Q: What does the study of a defect (r2SCAN, against HSE06's band edges) give for a Mn interstitial defect (Mnᵢ) in rhombohedral Zn₄Se₃S (R3m, #160)?
A: The defect's formation energy in mid-gap, under the growth that favours it is 1.57 eV and the interstitial's formation energy in mid-gap, from its element is 1.26 eV.

Q: What does r2SCAN with spin-orbit coupling give for monoclinic Mg₂CdSe₃ (magnesium cadmium selenide) (Cc, #9)?
A: The linear coefficient of the conduction edge's spin splitting in r2SCAN is 0.01 eV Å, the share of Rashba's pattern in the conduction edge's spins in r2SCAN is 0.00 % and the valley splitting of the valence edge in r2SCAN is 0.000 meV.

Q: What does r2SCAN give for triclinic ZrIr₇N₁₆ (zirconium iridium nitride) (P1, #1)?
A: The density is 12.18 g/cm³, the energy above competing phases is 387 meV/atom, the cohesive energy is 5.31 eV/atom and the states at Fermi level is 0.18 per eV per atom.

Q: What does r2SCAN give for monoclinic Cu₂HgGeTeSe₃ (Cm, #8)?
A: The shear modulus is 24 GPa and the Young's modulus is 63 GPa.